Computed values

## Nb₃N (C2/m)
r2SCAN meta-GGA results
ρ: 8.11 g/cm3
E_hull (compound itself excluded from the hull): 72 meV per atom
E_coh: 6.74 eV per atom
N(EF): 0.53 per eV per atom

## ZrSeS (P2/m)
r²SCAN+rVV10 results
ρ: 4.60 g/cm3
E_hull (compound itself excluded from the hull): 3 meV per atom
E_coh: 5.58 eV per atom